DFT results

* BeZnGe2As4 (I-4), (110) surface, ending in As over ZnGe, from the bulk band edges: r²SCAN electron affinity 4.16 eV